First-principles data

r2SCAN run on HZO in P2₁, no. 4, point defect Pb_Zr, alloy with ordered site occupancies finished: distance from the Pb atom to its nearest neighbour, O (charge 0) = 2.09 Å, displacement of the Pb atom from the lattice site (charge 0) = 0.05 Å
r2SCAN run on ferroelectric lithium tantalate in R3c, no. 161, point defect Pb_Ta finished: distance from the Pb atom to its nearest neighbour, O (charge +3) = 2.06 Å, displacement of the Pb atom from the lattice site (charge +3) = 0.10 Å, distance from the Pb atom to its nearest neighbour, O (charge -1) = 2.08 Å, displacement of the Pb atom from the lattice site (charge -1) = 0.02 Å, distance from the Pb atom to its nearest neighbour, O (charge -3) = 2.29 Å, displacement of the Pb atom from the lattice site (charge -3) = 0.22 Å